DFT results

Formula	Case	Method	Remark	Result
anatase TiO2 with 1 Al for Ti and 1 Ta for Ti in 8 formula units	lowest arrangement found, stress-free, space group P-42m, the ideal anatase cell's axes a ≤ b, single domain at 0 K and fixed strain	DFT-LDA	the same calculation in r2SCAN+rVV10 missed its lab check	average total (electronic + ionic) dielectric constant 34.6; total (electronic + ionic) dielectric constant along a 40.6; static dielectric tensor component ε_bb 40.6; static relative permittivity along the c axis 22.8
monoclinic (P21/c) HfO2	clamped to the polar phase's (111) plane at -2% biaxial strain, in its own lowest orientation	r²SCAN+rVV10	not checked against measurements; the monoclinic phase is strongly distorted	⟨ε^S⟩, static relative permittivity 19.9; clamped out-of-plane static permittivity, long axis ≈55° and twofold axis ≈55° from the film normal, normal within its acute angle 19.1; ε_∞ (mean) 4.56; minimum principal static dielectric constant (clamped, constant strain) 14.4; middle principal static relative permittivity at fixed strain 19.5; largest principal static dielectric constant at fixed strain 25.6
monoclinic (P21/c) ZrO2 with Be on 3.12% of the cation sites and compensating vacancies on 1.56% of the O sites	clamped to the polar phase's (111) plane at +2% biaxial strain, in its own lowest orientation, one quasi-random Zr31BeO63 cell	DFT (PBEsol)	not checked against measurements	⟨ε^S⟩, static relative permittivity 22.1; strain-clamped static relative permittivity normal to the film, long axis at about 55° and twofold axis at about 55° to the normal, which lies in the obtuse angle 22.0; ε_∞ (mean) 5.39; minimum principal static dielectric constant (clamped, constant strain) 19.1; middle principal static relative permittivity at fixed strain 23.1; largest principal static dielectric constant at fixed strain 24.0
Pca2_1 ZrO2:(Ga,Sc) with 6.25% Ga and 6.25% Sc on the cation sublattice and 3.12% charge-compensating V_O on the O sublattice	stress-free, Zr28Ga2Sc2O62 SQS supercell, one configuration	DFT (PBEsol)	the polar phase is strongly distorted; linear only in small fields	⟨ε^S⟩, static relative permittivity 32.7; static dielectric constant for E ∥ a (long axis), clamped cell 22.2; ε_22^S (static) 30.1; static dielectric tensor component ε_33 at fixed strain, with 3 along the polar axis c 45.9
RP-phase Sr2TiO4	(001) film clamped to the lattice of SrVO3, space group I4/mmm, the ideal Ruddlesden-Popper cell's axes a ≤ b, single domain at 0 K and fixed strain	r²SCAN+rVV10 with PBEsol's Born charges and ε∞	this method missed its lab check	average total (electronic + ionic) dielectric constant 37.6; total (electronic + ionic) out-of-plane dielectric constant 20.9; total (electronic + ionic) dielectric constant along a 46.0; static dielectric tensor component ε_bb 46.0; static relative permittivity along the c axis 20.9
tetragonal (P42/nmc) ZrO2 with Sn on 37.5% of the cation sites	stress-free, one quasi-random Zr20Sn12O64 cell	r²SCAN+rVV10	this method missed its lab check; functionals disagree widely	⟨ε^S⟩, static relative permittivity 50.9; minimum principal static dielectric constant (clamped, constant strain) 15.9; middle principal static relative permittivity at fixed strain 55.6; largest principal static dielectric constant at fixed strain 81.3
monoclinic P21/c ZrO2 co-doped with Y (6.25%) and Ta (6.25%) on the cation sublattice	stress-free, Zr28Y2Ta2O64 SQS supercell, one configuration	r²SCAN+rVV10	-	⟨ε^S⟩, static relative permittivity 20.2; minimum principal static dielectric constant (clamped, constant strain) 16.3; middle principal static relative permittivity at fixed strain 21.3; largest principal static dielectric constant at fixed strain 22.9
t-ZrO2:Mg (P42/nmc) with 6.25% Mg on the cation sublattice and 3.12% charge-compensating V_O on the O sublattice	polar-phase (111) in-plane lattice, ε_∥ = 0%, this phase in its lowest-energy epitaxial orientation, single quasirandom Zr30Mg2O62 supercell	r2SCAN meta-GGA	the same calculation in r2SCAN+rVV10 missed its lab check	⟨ε^S⟩, static relative permittivity 38.4; out-of-plane static permittivity at fixed strain, fourfold axis about 55° from the film normal 38.5; minimum principal static dielectric constant (clamped, constant strain) 20.7; middle principal static relative permittivity at fixed strain 42.8; largest principal static dielectric constant at fixed strain 51.6
monoclinic (P21/c) ZrO2 with S on 3.12% of the anion sites	stress-free, Zr32O62S2 cell	DFT-LDA	-	⟨ε^S⟩, static relative permittivity 20.8; minimum principal static dielectric constant (clamped, constant strain) 17.0; middle principal static relative permittivity at fixed strain 21.5; largest principal static dielectric constant at fixed strain 23.8
monoclinic (P21/c) HfO2 with Zr on 75% of the cation sites, with the dopants filling adjacent cation planes in turn, normal to the polar phase's b axis	stress-free, Zr24Hf8O64 cell	r²SCAN+rVV10	-	⟨ε^S⟩, static relative permittivity 19.1; minimum principal static dielectric constant (clamped, constant strain) 15.6; middle principal static relative permittivity at fixed strain 20.0; largest principal static dielectric constant at fixed strain 21.8
monoclinic P21/c Hf0.5Zr0.5O2 co-doped with La (12.5%) and Nb (12.5%) on the cation sublattice	stress-free, Hf12Zr12La4Nb4O64 SQS supercell, one configuration	HSE06 hybrid DFT	-	⟨ε^S⟩, static relative permittivity 24.5; minimum principal static dielectric constant (clamped, constant strain) 17.9; middle principal static relative permittivity at fixed strain 23.6; largest principal static dielectric constant at fixed strain 32.1
monoclinic P21/c ZrO2 co-doped with Y (6.25%) and Nb (6.25%) on the cation sublattice	polar-phase (001) in-plane lattice, ε_∥ = -2%, this phase in its lowest-energy epitaxial orientation, single quasirandom Zr28Y2Nb2O64 supercell	DFT-LDA	not checked against measurements	⟨ε^S⟩, static relative permittivity 19.1; static κ normal to the film at fixed strain, long axis out-of-plane, 2-fold axis in-plane 16.0; ε_∞ (mean) 5.39; minimum principal static dielectric constant (clamped, constant strain) 15.8; middle principal static relative permittivity at fixed strain 20.2; largest principal static dielectric constant at fixed strain 21.4
ZrO2:Gd (Pca2₁, 6.25% cation-site substitution, 1.56% of O sites vacant for charge balance)	film orientation (001), +3% biaxial strain, Zr30Gd2O63 simulation cell, one quasi-random structure	r2SCAN meta-GGA	not checked against measurements	⟨ε^S⟩, static relative permittivity 31.8; static dielectric constant normal to the film at fixed strain 35.6; ε_∞ (mean) 4.92; static dielectric constant for E ∥ a (long axis), clamped cell 22.6; ε_22^S (static) 37.1; static dielectric tensor component ε_33 at fixed strain, with 3 along the polar axis c 35.6
t-Hf0.5Zr0.5O2:Sr (P42/nmc) with 3.12% Sr on the cation sublattice and 1.56% charge-compensating V_O on the O sublattice	polar-phase (111) in-plane lattice, ε_∥ = +2%, this phase in its lowest-energy epitaxial orientation, single quasirandom Zr16Hf15SrO63 supercell	r²SCAN+rVV10	this method missed its lab check; the tetragonal cell is distorted, and is tetragonal only on average	⟨ε^S⟩, static relative permittivity 40.0; out-of-plane static permittivity at fixed strain, fourfold axis about 55° from the film normal 33.3; minimum principal static dielectric constant (clamped, constant strain) 20.9; middle principal static relative permittivity at fixed strain 42.8; largest principal static dielectric constant at fixed strain 56.4
polar orthorhombic (Pca21) Hf0.5Zr0.5O2	(101) film at +1% biaxial strain, one quasi-random Hf16Zr16O64 cell	DFT (PBEsol)	not checked against measurements	⟨ε^S⟩, static relative permittivity 25.3; static dielectric constant normal to the film at fixed strain 23.2; ε_∞ (mean) 5.33; static dielectric constant for E ∥ a (long axis), clamped cell 21.7; ε_22^S (static) 28.6; static dielectric tensor component ε_33 at fixed strain, with 3 along the polar axis c 25.5
monoclinic (P21/c) ZrO2 with Al on 12.5% and Ge on 6.25% of cation sites and compensating vacancies on 3.12% of O sites	stress-free, Zr26Al4Ge2O62 SQS supercell, one configuration	r²SCAN+rVV10	-	⟨ε^S⟩, static relative permittivity 19.6; minimum principal static dielectric constant (clamped, constant strain) 16.9; middle principal static relative permittivity at fixed strain 20.4; largest principal static dielectric constant at fixed strain 21.4
P21/c monoclinic ZrO2 with cation-site La (6.25%) and anion-site F (3.12%)	stress-free, Zr30La2O62F2 SQS supercell, one configuration	r2SCAN meta-GGA	-	⟨ε^S⟩, static relative permittivity 20.7; minimum principal static dielectric constant (clamped, constant strain) 17.4; middle principal static relative permittivity at fixed strain 21.3; largest principal static dielectric constant at fixed strain 23.3
t-Hf0.5Zr0.5O2:Gd (P42/nmc) with 6.25% Gd on the cation sublattice and 1.56% charge-compensating V_O on the O sublattice	polar-phase (001) in-plane lattice, ε_∥ = +2%, this phase in its lowest-energy epitaxial orientation, single quasirandom Hf15Zr15Gd2O63 supercell	r²SCAN+rVV10	this method missed its lab check; the tetragonal cell is distorted, and is tetragonal only on average	⟨ε^S⟩, static relative permittivity 17.9; out-of-plane static permittivity at fixed strain, fourfold axis in plane 19.3; minimum principal static dielectric constant (clamped, constant strain) 14.1; middle principal static relative permittivity at fixed strain 19.4; largest principal static dielectric constant at fixed strain 20.1
SrTiO3 (perovskite) with vacancy concentrations of 1/4 V_Ti and 2/4 V_O per formula unit	lowest-energy ordering found, stress-free Cm structure, pseudocubic setting with a ≤ b ≤ c, clamped single-domain response at 0 K	DFT-LDA	the same calculation in r2SCAN+rVV10 missed its lab check; functionals disagree on whether it's polar; the cell is polar, so this may be a frozen ferroelectric's response; omits the quantum motion that keeps real SrTiO3 non-polar	average total (electronic + ionic) dielectric constant 59.0; total (electronic + ionic) dielectric constant along a 29.7; static dielectric tensor component ε_bb 21.1; static relative permittivity along the c axis 126
polar orthorhombic (Pca21) ZrO2 with Y on 12.5% of the cation sites, Ti on 6.25% of the cation sites and compensating vacancies on 3.12% of the O sites	stress-free, one quasi-random Zr26Y4Ti2O62 cell	r²SCAN+rVV10	the polar phase is strongly distorted	⟨ε^S⟩, static relative permittivity 27.3; static dielectric constant for E ∥ a (long axis), clamped cell 22.4; ε_22^S (static) 27.5; static dielectric tensor component ε_33 at fixed strain, with 3 along the polar axis c 31.9
Lu-doped m-ZrO2 (P21/c), 6.25 cat% Lu, with 1.56% compensating O vacancies	stress-free, Zr30Lu2O63 SQS supercell, one configuration	r2SCAN meta-GGA	-	⟨ε^S⟩, static relative permittivity 19.7; minimum principal static dielectric constant (clamped, constant strain) 16.4; middle principal static relative permittivity at fixed strain 20.6; largest principal static dielectric constant at fixed strain 22.1
rutile TiO2 with 2 Al for Ti and 1 O vacancy in 16 formula units	lowest arrangement found, stress-free, space group Fmm2, the ideal rutile cell's axes a ≤ b, single domain at 0 K and fixed strain	r²SCAN+rVV10 with PBEsol's Born charges and ε∞	this method missed its lab check; a very soft mode makes the permittivity uncertain along one axis; functionals disagree over twofold along one direction; functionals disagree on whether it's polar; the cell is polar, so this may be a frozen ferroelectric's response; undoped rutile TiO2 comes out much too soft	average total (electronic + ionic) dielectric constant 381; total (electronic + ionic) dielectric constant along a 96.8; static dielectric tensor component ε_bb 96.8; static relative permittivity along the c axis 950
Yb-doped m-HfO2 (P21/c), 6.25 cat% Yb, with 1.56% compensating O vacancies	stress-free, Hf30Yb2O63 SQS supercell, one configuration	r2SCAN meta-GGA	-	⟨ε^S⟩, static relative permittivity 17.4; minimum principal static dielectric constant (clamped, constant strain) 14.6; middle principal static relative permittivity at fixed strain 18.1; largest principal static dielectric constant at fixed strain 19.5
tetragonal (P42/nmc) HfO2 with Ce on 12.5% of the cation sites, with the dopants clustered on neighbouring sites	stress-free, Hf28Ce4O64 cell	DFT-LDA	the same calculation in r2SCAN+rVV10 missed its lab check; the tetragonal cell is distorted, and is tetragonal only on average; the cell is held, and may deform if free; functionals disagree widely	⟨ε^S⟩, static relative permittivity 49.4; minimum principal static dielectric constant (clamped, constant strain) 21.1; middle principal static relative permittivity at fixed strain 62.4; largest principal static dielectric constant at fixed strain 64.6